{"compound": "wurtzite indium(III) nitride", "space_group": "P6₃mc", "system": "C replacing N, 1/18 substitution", "method": "r2SCAN meta-GGA", "substitution energy [eV]": 3.26}
{"compound": "MnCoB₄", "space_group": "Pmm2", "method": "DFT (PBEsol)", "bulk modulus [GPa]": 286}
{"compound": "ordered SrCd₀.₅Hg₀.₅", "space_group": "Fm3̄m", "method": "SCAN", "theoretical band gap [eV]": 0.00}
{"compound": "Ag₆AlSn", "space_group": "Pmm2", "system": "Cu replacing Ag (site 4 of 4), 1/24 substitution", "method": "DFT (PBE)", "lattice constant a [Å]": 4.732, "lattice constant b [Å]": 5.995, "lattice constant c [Å]": 5.107, "mean distance from the doped site to its 12 nearest neighbours [Å]": 2.894, "change in volume per atom [%]": -0.985}